Within DFT-r2SCAN, a (1 0 1)-oriented surface of C16 NiZr2 (I4/mcm, No. 140) (10.2 Å film) (remark: doubtful: it includes the strain energy of another functional's geometry) is found to have a surface energy per unit area of 1.86 J/m².
A (1 0 0)-oriented surface of FeNi3 (I4/mmm, No. 139) (3.5 Å film) was studied in DFT-PBE, where its surface energy per unit area equals 2.28 J/m².
Within DFT-PBEsol, a (0 1 0)-oriented surface of GeSi2N4 (P2_1/m, No. 11) (4.4 Å film) is found to have a surface energy per unit area of 2.75 J/m².
A (11-20)-oriented surface of Al2In3As2Sb3 (R3m, No. 160) (8.9 Å film) was studied in PET-MAD-S 1.6 (machine-learned potential), where its surface energy per unit area equals 0.50 J/m².
Within PBEsol+D3, the (11-20) surface of 2H-CuInO2 (P63/mmc) (6.7 Å film) (remark: doubtful: it includes the strain energy of another functional's geometry) is found to have a surface energy per unit area of 1.23 J/m².
Within DFT-PBE, a (0 1 0)-oriented surface of BiCdO2Br (P2_1/m, No. 11) (4.2 Å film) (remark: doubtful: it includes the strain energy of another functional's geometry) is found to have a surface energy per unit area of 0.46 J/m².
Within DFT-r2SCAN, a (1 0 0)-oriented surface of NbO2 (C2/m, No. 12) (12.2 Å film) is found to have a surface energy per unit area of 1.52 J/m².
Within r2SCAN+rVV10, a (1 0 0)-oriented surface of IrRe3 (I4/mmm, No. 139) (3.9 Å film) (remark: doubtful: it includes the strain energy of another functional's geometry) is found to have a surface energy per unit area of 3.99 J/m².
A (1 1 1)-oriented surface of fluorite-type CoSi2 (12.3 Å film) was studied in r2SCAN+rVV10 (remark: doubtful: it includes the strain energy of another functional's geometry), where its surface energy per unit area equals 1.93 J/m².
Within DFT-PBE, a (0 1 0)-oriented surface of TiZrO4 (P2_12_12, No. 18) (12.8 Å film) is found to have a surface energy per unit area of 1.04 J/m².
Within PET-OMat-S (machine-learned potential), a (0 0 1)-oriented surface of SnNa4S4 (P-42_1c, No. 114) (13.9 Å film) is found to have a surface energy per unit area of 0.34 J/m².
A (1 1 0)-oriented surface of B1 BaS (13.3 Å film) was studied in DFT (LDA), where its surface energy per unit area equals 0.79 J/m².
A (11-20)-oriented surface of NiHfSi4 (R-3m, No. 166) (3.7 Å film) was studied in optB88-vdW (remark: doubtful: it includes the strain energy of another functional's geometry), where its surface energy per unit area equals 1.59 J/m².
Within DFT-PBE, the (110) surface of W2Cr5 (C2/m) (8.0 Å film) (remark: doubtful: it includes the strain energy of another functional's geometry) is found to have a surface energy per unit area of 3.45 J/m².
Within revPBE, the (110) surface of zinc-blende InSb (F-43m) (11.5 Å film) (remark: doubtful: it includes the strain energy of another functional's geometry) is found to have a surface energy per unit area of 0.32 J/m².
A (11-20)-oriented surface of ilmenite SnMgO3 (10.7 Å film) was studied in r2SCAN+D3(BJ)-ATM, where its surface energy per unit area equals 1.92 J/m².